DFT results

r2SCAN+U run on LiMn2ScO6 (R3) finished: calculated band-gap energy = 2.5 eV
HSE06 run on pyrochlore lutetium pyrogermanate (Fd-3m) finished: calculated band-gap energy = 5.3 eV
HSE06 run on Na2CuAlP2 (Ibam) finished: calculated band-gap energy = 2.0 eV
r2SCAN run on Zr2Co2In (P4/mbm) finished: calculated band-gap energy = 0.0 eV